Calculated properties

When a bilayer of WSiGeN4 (N-Ge-N-W-N-Si-N from the bottom) on MoSi2N4 in AbBcBbA AbBcBbA stacking (sites lettered from the bottom, anions in capitals, strained to a common lattice) is calculated with optB86b-vdW (remark: not checked against measurements), the relative stacking energy (reference: AbBcBbA BcCaCcB) is 62.04 meV per unit cell, the van der Waals gap (distance between facing atomic planes) is 3.419 angstrom and the Δφ (electrostatic potential in vacuum, above minus below) is 534.4 mV. When a bilayer of MoSiGeN4 (N-Ge-N-Mo-N-Si-N from the bottom) on MoSi2N4 in AbBcBbA AbBcBbA stacking (sites lettered from the bottom, anions in capitals, strained to a common lattice) is calculated with optB86b-vdW (remark: not checked against measurements), the relative stacking energy (reference: AbBcBbA BcCaCcB) is 61.67 meV per unit cell, the van der Waals gap (distance between facing atomic planes) is 3.415 angstrom and the Δφ (electrostatic potential in vacuum, above minus below) is 554.6 mV. We ran rev-vdW-DF2 on a bilayer of MoSiGeN4 (N-Si-N-Mo-N-Ge-N from the bottom) in AbBcBbA CaAbAaC stacking (sites lettered from the bottom, anions in capitals) (remark: not checked against measurements) and found that its relative stacking energy (reference: AbBcBbA BcCaCcB) is -5.54 meV per unit cell, its van der Waals gap (distance between facing atomic planes) is 2.919 angstrom, its Δφ (electrostatic potential in vacuum, above minus below) is -1201.3 mV, its rigid-layer shear mode frequency is 17.6 cm⁻¹ and its wavenumber of the rigid-layer breathing mode is 29.3 cm⁻¹.